Computed values

Within HSE06-D3(BJ)//r2SCAN+rVV10 with a CCSD(T) cluster correction, the etch step (*O)3Si(OH) + HF(g) + HF(g) → (*O)2SiF(OH) + *OH + HF(g) (HF breaking the Si-O back bond, with a second HF as the proton's relay) on α-quartz SiO2(10-10) with 7.6 vicinal silanols per nm² (1.31 nm² cell) (remark: r2SCAN+rVV10 missed its lab check on barriers; a better way to the gas may need less) is found to have an overall activation energy (maximum energy rise from any state to any later state, desorption included) of 2.63 eV.
Within ωB97X-D3(BJ), gaseous VO(CH3N(CH3)NH)Cl2 is found to have a molecular dipole moment of 6.93 D.
Within ωB97M-V//ωB97X-D3(BJ), the protolytic elimination of CH4 from Pt(CH3)F(CO)2 + HF to form PtF2(CO)2 in the gas phase (remark: this method missed its lab check on transition metals' reaction enthalpies) is found to have an enthalpy of reaction at 298 K of 0.5 kJ/mol, a Gibbs free energy change for the reaction at 100 °C and 1 bar of 6.2 kJ/mol, a Gibbs free energy change for the reaction at 200 °C and 1 bar of 7.4 kJ/mol, a Gibbs free energy change for the reaction at 300 °C and 1 bar of 8.8 kJ/mol and a Gibbs free energy change for the reaction at 400 °C and 1 bar of 10.2 kJ/mol.
Cr on Ta's site in TaSi2 (P6222) (rich limits set by the pure elements or spontaneous vacancies, ignoring other compounds) was studied in optB86b-vdW on r2SCAN geometries (remark: not checked against measurements), where its Cr impurity formation energy in the Ta-rich limit, referenced to bulk Cr equals 1.07 eV and its Cr impurity formation energy in the Si-rich limit, referenced to bulk Cr equals -0.30 eV.